DFT results

K5NaS3 [P-62m] / GGA-PBE (remark: doubtful) / m_h* (harmonic average over directions) 0.912 m_0
cotunnite (PbCl2) [Pnma], +3% biaxial strain in the (001) plane / r²SCAN (remark: doubtful) / m_h* (harmonic average over directions) 4.205 m_0
Pb8S6SeTe [R-3m], ε_[0001] = -1.5%, uniaxial / SCAN / m_h* (harmonic average over directions) 0.133 m_0 / strain energy 0.996 meV atom⁻¹ / stress along the uniaxial loading direction (positive for tension) -0.759 GPa
SrPbSn2O6 [Pmm2] / GGA-PBE (remark: doubtful) / m_h* (harmonic average over directions) 1.705 m_0